Simulation summary

Q: What does GGA-PBEsol give for La6In2NO (Fm-3m) (remark: doubtful)?
A: The density of states within about 0.2 eV of the Fermi level is 0.532 states/eV per atom.

Q: What does HSE give for Sb3As (R-3m)?
A: The lowest optical phonon at the zone centre (negative if imaginary) is 49.49 cm⁻¹.

Task: estimate the r²SCAN result for CoPtGe (F-43m) (fixed RhPtGe cell) (remark: without LO-TO splitting).
Answer: top optical phonon 225 cm-1

Task: estimate the PET-OMAD-S (machine-learned potential) result for Sr4SbPBr2 (I-4m2).
Answer: bulk modulus 26 GPa